First-principles data

melt-quenched amorphous InGaZnO4 (quench rate 270 K/ps), O atom (of a hydroxyl; neighbours Zn at 2.06 Å (which has 4 O), In at 2.11 Å (5 O), Zn at 2.26 Å (5 O); H at 0.978 Å; 0.98 Å from the defect) at interstitial H (charge +1; as a hydroxyl; nearest metals Zn at 2.2 Å, Ga at 2.4 Å, Zn at 2.6 Å, Zn at 2.7 Å and In at 2.7 Å) / LAK on r2SCAN geometries (remark: such values missed their lab check; a learned potential made the glass; the sign means little, as η is near 1) / electric quadrupole coupling constant C_Q of the O-17 nucleus -5.62 MHz / quadrupole asymmetry parameter η 0.80
the gas-phase dissociative ionization e⁻ + BH2(OtBu) → BH2 + OtBu⁺ (rearranged) + 2 e⁻ / r2SCAN-D4//ωB97X-D3(BJ) (remark: not checked against measurements) / reaction threshold energy from thermochemistry at 0 K 11.64 eV
a 3-layer stack of MoSe2 in AbA CaC AcA stacking, sites lettered from the bottom, anions in capitals / optB86b-vdW (remark: not checked against measurements) / van der Waals gap between the facing atomic planes of layers 1 and 2 from the bottom 3.170 angstrom / van der Waals gap between the facing atomic planes of layers 2 and 3 from the bottom 3.175 angstrom
adsorbate-free Mo(110), C atom (in CH3; bonded to 3 H, and to 3 Mo of the surface) of the adsorbed product of the step SiMe3* → SiMe2* + Me* (earlier: SiMe3(NMe2) dissociates at its bond to NMe2), surface coverage 0.89 nm⁻² / r2SCAN ΔSCF on r2SCAN+rVV10 geometries (remark: its lab check passed, but had no case like this; the product may have lower forms) / Fermi-referenced C 1s XPS binding energy calibrated to a single measured peak 284.28 eV
gaseous Rh(hfac)(C2H4), name: (ethylene)(hexafluoroacetylacetonato)rhodium / ωB97M-V without VV10//ωB97X-D3(BJ) (remark: not checked against measurements) / mean static electronic polarizability ⟨α⟩ 20.0 Å^3
second intermediate along the reaction coordinate for Zr–O cleavage by HF2⁻ in water (ZrO2 modeled as a ZrF3-OZr(OH)3 cluster), 3 further explicit waters, etchant at 1 mol/L, a path on which the metal first binds the new group; at this point: with the bond whole and a new group other than water on the metal / ωB97M-V/SMD//B3LYP-D4 / Zr–O(leaving group) Wiberg bond index 0.72 / intrinsic atomic orbital (IAO) charge on the Zr center 1.82 e / IAO charge q(O) of the leaving atom -0.85 e
α-cristobalite SiO2(101) with 4.9 single silanols per nm², N atom (in C3H10N, which has no bond to the surface; bonded to 2 H and 2 C; donating 2 H bonds to O) of reacted HNEtMe (turned into C3H10N (with H from the slab, with no bond to the surface)), coverage 0.61 per nm² / r2SCAN on r2SCAN+rVV10 geometries (remark: other products may be lower) / N Bader charge (ground state) -1.19 e / atoms-in-molecules (AIM) charge on N with the core vacancy present and its charge counted -1.20 e / gain in QTAIM electron population of the adsorbate due to the core hole (exaggerates the charge transfer) 0.14
Pca2₁ HfO2, (011)-oriented layer strained biaxially by +1%, whole-crystal polarization flip in which oxygen goes through the planes of metal atoms, by way of Pbcm / HSE06 on r2SCAN+rVV10 geometries / calculated bandgap (at the transition state) 5.93 eV
gas-phase reaction LaCp2(SiMe3) → LaCp2 + SiMe3 / a collision-limit estimate on ωB97M-V//PBE0-D3(BJ) (remark: not checked against measurements) / log₁₀ of the upper-bound high-pressure-limit rate coefficient in s⁻¹ at 200 °C -7.7 / log₁₀ of the upper-bound high-pressure-limit rate coefficient in s⁻¹ at 300 °C -3.1 / log₁₀ of the upper-bound high-pressure-limit rate coefficient in s⁻¹ at 400 °C 0.2
short-circuited Ru(0001)/Hf0.5Zr0.5O2(111)/Ru(0001) capacitor with a polar Pca2_1 film, 6 cation planes thick, ordered alloy, at +2% biaxial strain, hcp Ru strained to fit the film, abrupt single-domain model, polarization counted from cubic fluorite, at the interface that the polarization points toward / r2SCAN+rVV10 (remark: not checked against measurements) / film–electrode spacing, measured from the outermost cations to the first electrode plane 2.77 angstrom / buckling of the first electrode layer 0.16 angstrom / total Bader charge in the interface-side half of the electrode slab -0.68 e/nm² / mean QTAIM charge of the outermost O atoms in the film -1.27 e / greatest out-of-plane protrusion of the film's O atoms past its interfacial cation layer 0.77 angstrom
3C-silicon carbide, Y_{Si} center, [defect] = 1×10²⁰ cm⁻³, q = -1, ignoring scattering from mobile carriers / PBEsol (partly with r2SCAN force constants) + T-matrix and Boltzmann transport (remark: the same calculation in r2SCAN missed its lab check on dopants that give free carriers; the defect's scattering is probably a little low; from a small supercell, whose images affect the defect strongly) / mean phonon-defect scattering rate at 2 THz (force-constant perturbation only) 0.47 ns⁻¹ / mean phonon-defect scattering rate at 3 THz (force-constant perturbation only) 3.0 ns⁻¹ / mean phonon-defect scattering rate at 4 THz (force-constant perturbation only) 16 ns⁻¹ / mean phonon-defect scattering rate at 6 THz (force-constant perturbation only) 270 ns⁻¹ / mean phonon-defect scattering rate at 8 THz (force-constant perturbation only) 130 ns⁻¹ / mean phonon-defect scattering rate at 12 THz (force-constant perturbation only) 35 ns⁻¹
amorphous multicomponent oxide with In, Ga and Zn cations in a mole ratio of 5:1:6, O atom (bonded to 1 In, 1 Ga and 1 Zn; 3.25 Å from the defect) at an O vacancy holding two H (charge 0; as two H on metals; the missing O was bonded to 3 In; nearest metals In at 2.0 Å, In at 2.4 Å, In at 2.5 Å, In at 2.6 Å and In at 3.1 Å) / HSE06 on r2SCAN geometries (remark: such values missed their lab check; a learned potential made the glass; includes a lasting rearrangement of the glass) / electric quadrupole coupling constant C_Q of the O-17 nucleus 3.27 MHz
Gd-doped wurtzite AlN with Gd on 33.3% of cation sites, (0001) growth plane, 0% biaxial strain, one quasi-random Al32Gd16N48 simulation cell, free of domain walls / DFT (PBEsol) (remark: not checked against measurements) / 33 component of the piezoelectric stress tensor e 1.93 C/m2 / 31 component of the piezoelectric stress tensor e -0.77 C/m2 / 15 component of the piezoelectric stress tensor e -0.45 C/m2 / piezoelectric stress constant e31,f of a clamped thin film -1.80 C/m2
gallium nitride, Li_{Ga} center, charge +1, spin 3/2, about Cs symmetry, nucleus: Ga with 4 N at 1.92 to 1.96 Å, 3.84 Å from the atom with the most spin, mean of 3 alike / hybrid DFT (HSE06) (remark: a lower, rearranged state exists; the ground state is unsure; the isotropic part lacks core polarization) / gallium-69 hyperfine parameter along the principal axis of weakest coupling -11.0 MHz / middle principal value of A(⁶⁹Ga) by magnitude -12.7 MHz / ⁶⁹Ga principal hyperfine coupling constant (largest in magnitude) -13.0 MHz
β-Si3N4(0001) with 6.0 NH2 and 6.0 NH per nm², Hf atom (in C3H9HfO3; bonded to 3 O, and to 4 N of the surface) of the adsorbed product of the step N-H* + Hf(OMe)4 → N-Hf(OMe)3* + MeOH, coverage 0.67 per nm² / r2SCAN+rVV10 (remark: the product may have lower forms) / shortest Hf–O bond 2.00 angstrom / longest Hf–O bond length 2.04 angstrom / shortest Hf–N bond length to the surface 2.17 angstrom / d_max(Hf–N_surf) 2.62 angstrom / vertical position with respect to the top non-H surface atom prior to adsorption 0.7 angstrom
free-standing (-111) slab of monoclinic (P21/c) HfO2 with 6 cation layers, bare, doped with 1 Ti for Hf per 44 Å² cell, dopants in the second cation layer / one-shot HSE06 on r2SCAN+rVV10 orbitals and geometries (remark: not checked against measurements) / E_sol (from rutile TiO2, releasing m-HfO2) 0.407 eV per Ti
SiO2 on Si0.75Ge0.25(110) strained to the silicon lattice, Si dangling bond (backed by three Si, a centre of the Pb family) near the interface, 0.9 Å into the Si0.75Ge0.25 from interface 1, total charge 0, reaction: Si• + H2 → Si-H + H / hybrid DFT (HSE06) (remark: one path at one site in one model; the released atom ends up bonded, not free; the products have a lower arrangement; this method missed its lab check) / reverse barrier 0.74 eV
Ga2O3 (amorphous), Ga atom (bonded to 4 O; 3.53 Å from the defect) at an O vacancy (charge +2; the missing O was bonded to 3 Ga; nearest metals Ga at 1.7 Å, Ga at 2.0 Å, Ga at 2.0 Å, Ga at 3.0 Å and Ga at 3.5 Å) / HSE06 on r2SCAN geometries (remark: such values missed their lab check; a learned potential made the glass; includes a lasting rearrangement of the glass) / ⁷¹Ga NMR quadrupolar coupling parameter C_Q 24.5 MHz
H2O2 on clean anatase TiO2(101), coverage 0.86 × 10¹⁴ cm⁻², molecular state / rev-vdW-DF2//r2SCAN+rVV10 / E_slab+ads − E_slab − E_ads,free -0.95 eV
Sc/F co-substituted tetragonal HfO2 of space group P42/nmc, with Sc on 12.5% of cation sites and F on 6.25% of anion sites, zero stress, one Hf28Sc4O60F4 special quasirandom structure (SQS) / HSE06 on r2SCAN+rVV10 geometries (remark: not checked against measurements; the tetragonal cell is distorted, and is tetragonal only on average) / calculated bandgap (counting any defect levels) 6.14 eV
SrTiO3 in the perovskite structure with 1 La and 1 Al substituting for Sr and Ti, respectively, per 4 f.u., lowest-energy configuration found, (001) film under +2% biaxial strain, space group P1, pseudocubic axes with a ≤ b / r2SCAN+rVV10 (remark: this method missed its lab check; functionals disagree on how polar it is; for one orientation of the dopants; the cell is polar, so this may be a frozen ferroelectric's response; r2SCAN+rVV10 missed a lab check of how strain shifts anatase's soft mode; omits the quantum motion that keeps real SrTiO3 non-polar) / frequency of the soft mode polarized along a 42 cm⁻¹ / ω_soft (E ∥ b) 75 cm⁻¹ / soft-mode frequency (E ∥ c) 159 cm⁻¹ / soft-mode fraction of the ionic dielectric constant along a 0.30 / proportion of the ionic dielectric response along b arising from the soft phonon 0.66 / soft-mode share of the c-axis lattice permittivity 0.11
dissociative electron ionisation of an isolated SO2Br2 molecule into SOBr2⁺, atomic oxygen and 2 outgoing electrons / B2GP-PLYP-D3(BJ)//ωB97X-D3(BJ) (remark: not checked against measurements) / reaction threshold energy from thermochemistry at 0 K 14.13 eV
silicon, N_{Si}–O_{i} pair, charge 0, C1 symmetry, local vibrational mode: the highest of 4, an asymmetric Si-O-Si stretch / DFT (r2SCAN) / KE(defect O)/KE(mode) 0.80 / fraction of the mode's kinetic energy on a Si atom 1.62 Å from the defect's O atom 0.12 / fraction of the mode's kinetic energy on a Si atom 1.64 Å from the defect's O atom 0.08 / angle of the mode eigenvector to a ⟨111⟩ axis at the defect's oxygen atom 4 °
nickel monoaluminide (No. 221), Mn solute, rich conditions defined by equilibrium with the elemental solids or by vacancy formation energies falling to zero, other intermetallic or compound phases disregarded / optB86b-vdW on r2SCAN geometries (remark: the same calculation in r2SCAN missed its lab check) / Q (V_Al mechanism, equilibrium, Ni-rich, from the most stable site) 2.90 eV / Q (V_Al mechanism, equilibrium, Al-rich, from the most stable site) 4.72 eV
O vacancy with added H near the amorphous Al2O3/amorphous InGa3Zn2O8 interface, within non-crystalline InGa3Zn2O8, 1.1 Å from interface no. 1 / DFT (r2SCAN) (remark: one site in one model; a lower structure may be missing; the passivant doesn't stay bonded at the defect; includes a wider rearrangement of the stack; an unsure charge correction; not checked against measurements) / reaction energy for defect passivation using H2 molecules as source or sink of atoms, Fermi level at the middle of the amorphous InGa3Zn2O8 band gap (exothermic negative) -1.70 eV
polar orthorhombic (Pca21) ZrO2 with Se on 6.25% of the anion sites, Zr32O60Se4 cell at its equilibrium lattice parameters / DFT (PBEsol) (remark: not checked against measurements) / VRH bulk modulus 182 GPa / isotropic aggregate shear modulus, (G_V + G_R)/2 79 GPa
gas-phase reaction ReF6 + H2O → ReF5(OH) + HF / ωB97M(2)//PBE0-D3(BJ) (remark: not checked against measurements; spin-orbit coupling is treated only roughly) / ΔH(298 K) of reaction -2.5 kJ/mol
organosilicate glass (SiCOH) with one methyl group to three Si (modelled as Si30C10O55H30), reaction Si-O + H2O → Si-OH + H-O of one molecule with one Si-O bond, at one 1.62 Å bond picked as typical, with the attacked Si bonded to 4 O, and the leaving O to 2 Si at an angle of 132° to the bond, at the transition state / r2SCAN+rVV10 (remark: the glass is a bond-switching model) / imaginary wavenumber ν̃‡ with the spectator glass atoms fixed 245 cm⁻¹ / d(Si–O) between the attacked and leaving atoms 1.86 angstrom / r(Si_attacked–O_molecule) 1.82 angstrom / d(O_molecule–H_transferred) 1.47 angstrom / distance between the leaving O and the transferred H 1.05 angstrom
cation–anion codoped Pca2₁ HfO2 (Al on 3.12% of cation sites, F on 1.56% of anion sites), zero stress, one Hf31AlO63F SQS supercell, coherent switching path through the t-phase / DFT (LDA) (remark: not checked against measurements; the tetragonal structure is distorted) / activation barrier for ferroelectric switching 74.0 meV per formula unit / total energy change on polarization reversal with the dopant configuration frozen 7.1 meV per formula unit / switched charge density along c divided by two (P_s) 54.7 μC cm⁻²
adsorbate-free W(110), surface W atom (bonded to H and 10 W, and to N and C of the adsorbate; 0.1 Å above the adsorbate-free surface's top heavy atom) beside reacted Mo(NMe2)4 (split into C8H22MoN4 (on W) and 2 × H (on W)), surface coverage 0.88 nm⁻² / PBEsol ΔSCF on r2SCAN+rVV10 geometries (remark: its lab check passed, but had no case like this; other products may be lower) / Fermi-referenced W 4f7/2 XPS binding energy calibrated to a single measured peak 31.65 eV / ΔBE(W 4f7/2) vs. the substrate peak 0.26 eV
CH3NH2 on the Co/Si-terminated (110) surface of CoSi2 / detailed balance with unit sticking on RPBE//rev-vdW-DF2 (remark: the same calculation in rev-vdW-DF2 missed its lab check on binding energies) / log10(k_des/s⁻¹) at 200 °C 10.8 / log10(k_des/s⁻¹) at 300 °C 11.8 / log10(k_des/s⁻¹) at 400 °C 12.5
RhCl(CO)2* + Al* → Rh(CO)2* + AlCl* on Rh(211) / rev-vdW-DF2 (remark: this method puts whole depositions too far uphill) / ΔE_r (each adsorbed species calculated separately) -0.45 eV